Computed values

amorphous MoO3 with 4.1 OH per nm² (a model of molybdenum's native oxide), carrying the product of O-H* + Ru(tmm)(CO)3 → O-Ru(CO)3(tmm·H)*, reaction Ru(CO)3(tmm·H)* + H2 → RuH(CO)3* + tmm·H2, 1.46 nm² of surface per supercell / r2SCAN+rVV10 (remark: one patch of a glass that a learned potential made) / Ru-H distance of the bond formed in the reaction, in the product geometry: 1.62 Å
TiN(111), with a full layer of O in the places of the next N, and H on one O in three, carrying the product of O-H* + Ru(dmbd)(CO)3 → O-Ru(CO)3(dmbd·H)*, reaction Ru(CO)3(dmbd·H)* + H2 → RuH(CO)3* + dmbd·H2, 0.93 nm² of surface per supercell / r2SCAN+rVV10 (remark: the reference surface relaxed to a lower form) / Ru-H distance of the bond formed in the reaction, in the product geometry: 1.67 Å
amorphous Al2O3 with 7.2 OH per nm², carrying the product of O-H* + RuCpEt(CO)2 → O-RuEt(CO)2* + CpH, reaction RuEt(CO)2* + H2 → RuH(CO)2* + C2H6, 1.11 nm² cell / r2SCAN+rVV10 (remark: one patch of a glass that a learned potential made; the precursor's own reaction is doubtful; the slab has a lower form) / Ru-H distance of the bond formed in the reaction, in the product geometry: 1.55 Å
Ru(chd)(CO)2*-decorated amorphous HfO2 (6.7 OH per nm²), made by Ru(chd)(CO)3 → Ru(chd)(CO)2* + CO, reaction Ru(chd)(CO)2* + H2 → Ru(chd)(CO)(H2)* + CO, 1.19 nm² of surface per supercell / r2SCAN+rVV10 (remark: one patch of a glass that a learned potential made) / Ru-H distance of the bond formed in the reaction, in the product geometry: 1.77 Å